DFT results

crystal	space group	case	measured	theory	remark	result
Sn$_7$Zr$_{10}$	P$\bar{3}$1m	Sn-site In (6-fold site), 1 of 14 replaced	-	MACE-MPA-0 (machine-learned potential)	-	substitution energy 0.7 eV
MoWS$_3$Te	P3m1	neutral vacancy on the S sublattice (site 1 of 3), 24-site supercell	-	DFT (r2SCAN)	-	calculated gap between filled and empty levels 0.000 eV
MnFe	P4/mmm	(110) surface, 3.4 Å film	-	DFT (PBE)	doubtful: it includes the strain energy of another functional's geometry	surface energy 3.3 J/m²
Hf3Nb2C5	C2/m	neutral Hf-on-Nb antisite, 30-atom cell, from the pure elements	-	PET-MAD-S 1.6 (machine-learned potential)	-	defect formation energy -0.8 eV
4H-SiC	P63mc	-	a = 3.073, c = 10.05 Å (4H)	DFT (PBE)	-	lattice constant a 3.100 Å; lattice constant c 10.15 Å
BaSeS	Cc	-	-	SevenNet-0+D3(BJ) (machine-learned potential)	-	lowest optical phonon at the zone centre (negative if imaginary) 41.70 cm⁻¹
WSiC$_2$	P3m1	-	-	LAK	-	density of states within about 0.4 eV of the Fermi level 0.355 states/eV per atom
AlLa$_3$O$_6$	Cmc2$_1$	-	-	HSE06@PBE	-	calculated band gap 6.3 eV